First-principles data

Formula & System & Theory & Remark & Result \\
\hline
the reaction AlH3Br* + ScBr2* → AlH2Br* + ScHBr2* on Al/Sc-terminated Al3Sc(111) & - & harmonic transition-state theory on optB88-vdW//rev-vdW-DF2 & the same calculation in rev-vdW-DF2 missed its lab check on barriers; further bonds break past the saddle & log10 k$_{b}$ (s⁻¹ per site, unit coverages) at 300 °C 10.1 \\
the reaction SiHCl2* → SiHCl* + Cl* on W(110) & - & rev-vdW-DF2 & this method missed its lab check; the saddle is mainly another motion than the bond's breaking & E$_{TS}$ − E$_{IS}$, with the adsorbed reactant as initial state 0.02 eV \\
cyclo[CH(SiCl)CHCHCHCH]* → cyclo[CH(Si)CHCHCHCH]* + Cl* on the Si-terminated (10$\bar{1}$2) surface of NbSi$_{2}$ & - & harmonic transition-state theory on optB88-vdW//rev-vdW-DF2 & the same calculation in rev-vdW-DF2 missed its lab check on barriers; the barrier may be too low, as DFT didn't follow the whole path & log10(k$_{f}$/s⁻¹) at 200 °C 7.0; log10(k$_{f}$/s⁻¹) at 300 °C 7.9; log10(k$_{f}$/s⁻¹) at 400 °C 8.5; log10 k$_{b}$ (s⁻¹ per site, unit coverages) at 300 °C 3.0 \\
polar orthorhombic (Pca21) HfO2 with Y on 3.12% of the cation sites, Sc on 3.12% of the cation sites and compensating vacancies on 1.56% of the O sites & stress-free, one quasi-random Hf30YScO63 cell, single domain, axis 1 the long one and 3 along the polarization as counted from fluorite & LDA & not checked against measurements & stiffness matrix element C44 89 GPa; stiffness matrix element C55 92 GPa; stiffness matrix element C66 130 GPa \\